Simulation summary

LAK on r2SCAN geometries gives an In atom (neighbours O at 2.11, 2.13, 2.20, 2.30 and 2.38 Å; H at 1.81 Å; nearest metal In at 3.22 Å; 1.81 Å from the defect) at an O vacancy holding two H (charge 0; as two H on metals; the missing O was bonded to 4 In; nearest metals In at 2.2 Å, In at 2.2 Å, In at 2.2 Å, In at 2.4 Å and In at 3.7 Å) in indium gallium oxide (amorphous, 3 In per 1 Ga) (remark: such values missed their lab check, which had only other elements; a learned potential made the glass) a C_Q (e²qQ/h) of ¹¹⁵In of -241 MHz and an electric field gradient asymmetry parameter of 0.15.

LAK on r2SCAN geometries gives an In atom (bonded to 6 O; 2.90 Å from the defect) at interstitial H (charge -1; as a hydroxyl; nearest metals In at 2.4 Å, In at 2.6 Å, In at 2.6 Å, In at 2.9 Å and In at 2.9 Å) in amorphous-phase In$_{2}$O$_{3}$ (remark: such values missed their lab check, which had only other elements; a learned potential made the glass; it may ionize in a larger cell; metals trap two of the electrons, and in HSE06 such forms are almost never as stable as charge +1; includes a lasting rearrangement of the glass) a C_Q (e²qQ/h) of ¹¹⁵In of 274 MHz.

LAK on r2SCAN geometries predicts that an In atom (bonded to 4 O and 1 H; to 5 O without the defect; 1.92 Å from the defect) at an O vacancy holding one H (charge -1; as H on metal; the missing O was bonded to 2 In and 2 Zn; nearest metals Zn at 1.8 Å, In at 1.8 Å, Zn at 2.3 Å, In at 2.3 Å and Zn at 3.3 Å) in indium zinc oxide (amorphous, 2 In per 1 Zn) (remark: such values missed their lab check, which had only other elements; a learned potential made the glass; the structure isn't a minimum in HSE06; it may ionize in a larger cell; metals trap two of the electrons, and in HSE06 such forms are almost never as stable as charge +1) has a C_Q (e²qQ/h) of ¹¹⁵In of 260 MHz.

LAK on r2SCAN geometries gives an In atom (bonded to 6 O; 3.32 Å from the defect) at interstitial H (charge -1; as a hydroxyl; nearest metals In at 2.5 Å, Ga at 2.6 Å, In at 2.6 Å, In at 2.7 Å and In at 3.3 Å) in indium gallium oxide (amorphous, 2 In per 1 Ga) (remark: such values missed their lab check, which had only other elements; a learned potential made the glass; metals trap two of the electrons, and in HSE06 such forms are almost never as stable as charge +1) a C_Q (e²qQ/h) of ¹¹⁵In of 114 MHz.

r2SCAN predicts that an In atom (bonded to 5 O; to 7 O without the defect; 2.49 Å from the defect) at an O vacancy with one H 3.4 Å away (charge -1; as H on metal; the missing O was bonded to 3 In and 1 Zn; the metals nearest to the vacant site are In at 1.7 Å, In at 2.0 Å, In at 2.4 Å, In at 2.5 Å and Zn at 3.7 Å) in indium zinc oxide (amorphous, 5 In per 1 Zn) (remark: such values missed their lab check, which had only other elements; a learned potential made the glass; the structure isn't a minimum in HSE06; it may ionize in a larger cell; metals trap two of the electrons, and in HSE06 such forms are almost never as stable as charge +1) has a C_Q (e²qQ/h) of ¹¹⁵In of -228 MHz and an electric field gradient asymmetry parameter of 0.74.

r2SCAN predicts that an In atom (bonded to 6 O; 3.97 Å from the defect) at an O vacancy (charge +2; the missing O was bonded to 2 In and 2 Ga; nearest metals Ga at 2.2 Å, In at 2.4 Å, In at 2.5 Å, Ga at 3.0 Å and Ga at 3.3 Å) in amorphous In-Ga-Zn-O (In:Ga:Zn = 2:3:1) (remark: such values missed their lab check, which had only other elements; a learned potential made the glass) has a C_Q (e²qQ/h) of ¹¹⁵In of -219 MHz and an electric field gradient asymmetry parameter of 0.18.

r2SCAN predicts that an In atom (bonded to 5 O; 3.90 Å from the defect) at an O vacancy holding two H (charge +2; as one H on metal and a hydroxyl; the missing O was bonded to 4 In; nearest metals In at 2.1 Å, In at 2.3 Å, In at 2.3 Å, In at 2.6 Å and Ga at 3.5 Å) in amorphous In-Ga-Zn oxide (In:Ga:Zn = 3:1:2) (remark: such values missed their lab check, which had only other elements; a learned potential made the glass; the sign means little, as η is near 1) has a C_Q (e²qQ/h) of ¹¹⁵In of -185 MHz and an electric field gradient asymmetry parameter of 0.94.

HSE06 on r2SCAN geometries predicts that an In atom (bonded to 5 O; 3.54 Å from the defect) at interstitial H (charge -1; as H on metal; nearest metals Ga at 1.7 Å, Zn at 1.7 Å, Ga at 2.4 Å, In at 2.9 Å and In at 2.9 Å) in amorphous In-Ga-Zn-O (In:Ga:Zn = 3:2:1) (remark: such values missed their lab check, which had only other elements; a learned potential made the glass; usually not the lowest form at this charge) has a C_Q (e²qQ/h) of ¹¹⁵In of 279 MHz.

HSE06 on r2SCAN geometries gives an In atom (bonded to 5 O; 2.93 Å from the defect) at an O vacancy holding two H (charge +2; as one H on metal and a hydroxyl; the missing O was bonded to 3 In and 1 Zn; nearest metals Zn at 1.8 Å, In at 2.2 Å, In at 2.3 Å, In at 2.8 Å and In at 3.0 Å) in indium zinc oxide (amorphous, 1 In per 1 Zn) (remark: such values missed their lab check, which had only other elements; a learned potential made the glass) a C_Q (e²qQ/h) of ¹¹⁵In of -83 MHz.